Simulation summary

| Crystal | Symmetry | Functional | Result |
|---|---|---|---|
| β-Ti3Au | Pm-3n, #223 | r2SCAN | elastic constant (C11) 265 GPa; elastic constant (C12) 88.3 GPa; elastic constant (C44) 69.8 GPa |
| Sc8Mg | Fmmm | r2SCAN | shear modulus 26.1 GPa; Young's modulus 67.4 GPa; Poisson ratio 0.29; density 2.85 g/cm³; hydrostatic bulk modulus 53.6 GPa; universal anisotropy index 3.3 |
| Lu2Ti2O7 | P21 | HSE06 | calculated least direct gap 4.72 eV; calculated band gap with spin-orbit coupling 4.65 eV |
| CaRhZn2Ga | Imm2 | r2SCAN | field gradient Vzz (Ca) 0.43 ×10²¹ V/m²; field gradient's asymmetry (Ca) 0.36; quadrupole coupling size (Ca) 0.420 MHz; highest NQR line (Ca) 0.089 MHz; field gradient Vzz (Rh) 5.47 ×10²¹ V/m²; field gradient's asymmetry (Rh) 0.98 |